{"formula": "SnSi5", "sg": "I-4m2", "xc": "GGA-PBEsol", "calculated bandgap [eV]": 0.17}
{"formula": "Mg4S2SeTe", "sg": "Cm", "xc": "GGA-PBEsol", "calculated bandgap [eV]": 1.00}
{"formula": "Cu2ScYGe2", "sg": "P3m1", "xc": "SCAN", "calculated bandgap [eV]": 0.00}
{"formula": "Bi2SrBa2", "sg": "P-3m1", "xc": "DD-RSH-CAM", "calculated bandgap [eV]": 0.57}
{"formula": "KNaCd2Bi2", "sg": "P4mm", "xc": "LAK", "calculated bandgap [eV]": 0.00}
{"formula": "hexagonal Pd2Ge", "case": "biaxial ε∥ = +2%, (0001) plane", "xc": "AM05", "calculated bandgap [eV]": 0.00}
{"formula": "RhScLi2O4", "sg": "P2/m", "xc": "HSE", "calculated bandgap [eV]": 3.15}
{"formula": "GaLiTe2", "sg": "R-3m", "xc": "HSE", "calculated bandgap [eV]": 0.00, "experiment": "GaLiTe2 (chalcopyrite, I-42d): band gap 2.31 eV"}